Cs2VOF5 (I4mm, no. 107) (gap: HSE06, wavelength: 228, thickness: 500) was studied in r2SCAN with independent particles and HSE06's gap, at 228 nm, where its refractive index at 228 nm equals 1.92 and its birefringence Δn at 228 nm equals 0.374.